Task: estimate the vdW-DF result for AuBi2Te [R-3m].
Answer: N(E) within ~0.4 eV of E$_{F}$ 0.585 states/eV per atom

Q: What does CAM-B3LYP give for Cl$_{2}$CuGaI$_{2}$ [P1]?
A: The calculated width of the largest electronic gap close to E$_{F}$ is 6.463 eV and the calculated E$_{LUMO}$ − E$_{HOMO}$ is 6.463 eV.